Compound; Symmetry; Method; Energy of mixing from Cd2SSe and Cd2STe in the Pmn21 structure [meV/atom]
Cd4S2TeSe; Pm; WC; 3.946